Simulation summary

r²SCAN+rVV10 run on clean copper (111) surface, reaction Ru(chd)(CO)3 → Ru(chd)(CO)2* + CO* (Ru(chd)(CO)3 = tricarbonyl(1,3-cyclohexadiene)ruthenium) at a full inhibitor layer of 3-hexyne (bound by hexyne → C6H9* + ½ H2; 2.7 per nm²), less one molecule per cell,, 1.48 nm² periodic slab model (remark: the inhibitors move aside, over an unknown barrier) finished: reacting Ru-C distance at the transition state = 2.50 Å, reacting Ru-Cu distance at the transition state = 3.13 Å, reacting C-Cu distance at the transition state = 3.22 Å
r²SCAN+rVV10 run on clean ruthenium (0001) surface, reaction Ru(tmm)(CO)3 → Ru(tmm)(CO)2* + CO* (Ru(tmm)(CO)3 = tricarbonyl(trimethylenemethane)ruthenium) at a full inhibitor layer of imidazole (bound by imidazole → C3H3N2* + ½ H2; 4.4 per nm²), 1.57 nm² periodic slab model (remark: a spectator ligand has slipped on or left its metal; the inhibitors move aside, over an unknown barrier) finished: transition-state Ru-C distance of the reacting pairs, shorter of the two = 1.90 Å, longer of the two reacting Ru-C distances at the TS = 2.78 Å, reacting ruthenium–ruthenium internuclear distance in the activated complex = 3.96 Å
r²SCAN+rVV10 run on NH2/H-terminated Si(100)-(2×1) (one of each per dimer, all NH2 on the same side of the dimer row), reaction Ru(tmm)(CO)3 → Ru(tmm)(CO)2* + CO (Ru(tmm)(CO)3 = tricarbonyl(trimethylenemethane)ruthenium) at a full inhibitor layer of butanethiol (bound by BuSH + NH2* → C4H9S* + NH3; 3.4 per nm²), 1.18 nm² periodic slab model finished: reacting Ru-C distance at the transition state = 3.28 Å, reacting Ru-H distance at the transition state = 2.60 Å, reacting Ru-Si distance at the transition state = 4.08 Å, reacting Si-H distance at the transition state = 1.52 Å
r²SCAN+rVV10 run on TiN (100), bare, reaction Ru(tmm)(CO)3 → Ru(tmm)(CO)2* + CO* (Ru(tmm)(CO)3 = tricarbonyl(trimethylenemethane)ruthenium) at a full inhibitor layer of butylsilane (bound by SiH3(nBu) → SiC4H11* + ½ H2; 5.6 per nm²), less one molecule per cell,, 1.78 nm² periodic slab model (remark: an unconfirmed saddle) finished: reacting Ru-C distance at the transition state = 3.07 Å, reacting C-Ti distance at the transition state = 7.07 Å
r²SCAN+rVV10 run on clean rhodium (111) surface, reaction Ru(EtCp)2 → Ru(EtCp)* + EtCp* (Ru(EtCp)2 = bis(ethylcyclopentadienyl)ruthenium) at a full inhibitor layer of aniline (bound by aniline → C6H6N* + ½ H2; 3.0 per nm²), 0.99 nm² periodic slab model (remark: an unconfirmed saddle; r2SCAN+rVV10's magnetism here may be an artefact; the inhibitors move aside, over an unknown barrier) finished: shortest of the 5 reacting Ru–C distances at the transition state = 3.31 Å, longest reacting Ru–C distance at the TS (of 5) = 5.31 Å, reacting Ru-Rh distance at the transition state = 3.76 Å, reacting C-Rh distance at the transition state = 3.45 Å